{"compound": "CH₂CHCH adsorbed on the Co(0001) surface", "method": "rev-vdW-DF2", "shortest C–Co bond length between adsorbate and surface [Å]": 1.94, "shortest H–Co bond length between adsorbate and surface [Å]": 1.84, "maximum C-H bond length within the adsorbate [Å]": 1.14, "r_max(C–C), adsorbate-internal bonds [Å]": 1.46}
{"compound": "Co/Si-terminated CoSi(100) with adsorbed CH₃CCH₃", "method": "rev-vdW-DF2", "shortest C–Co bond length between adsorbate and surface [Å]": 2.05, "shortest H–Co bond length between adsorbate and surface [Å]": 1.73, "shortest C–Si bond length between adsorbate and surface [Å]": 1.89, "maximum C-H bond length within the adsorbate [Å]": 1.19, "r_max(C–C), adsorbate-internal bonds [Å]": 1.51}
{"compound": "CH2CC adsorbed on Al/Co-terminated CoAl(110)", "method": "rev-vdW-DF2", "shortest C–Co bond length between adsorbate and surface [Å]": 1.78, "shortest C–Al bond length between adsorbate and surface [Å]": 2.42, "r_max(C–C), adsorbate-internal bonds [Å]": 1.36, "C–H bond length in the adsorbate [Å]": 1.09}
{"compound": "SiI₂CH₂CHCH₂/CoSi₂(111) (Si-terminated)", "method": "rev-vdW-DF2", "shortest C–Co bond length between adsorbate and surface [Å]": 2.08, "shortest C–Si bond length between adsorbate and surface [Å]": 2.17, "shortest Si–Co bond length between adsorbate and surface [Å]": 2.27, "shortest adsorbate-surface Si-Si bond length [Å]": 2.77, "r_max(C–C), adsorbate-internal bonds [Å]": 1.52, "C–Si bond length in the adsorbate [Å]": 1.92}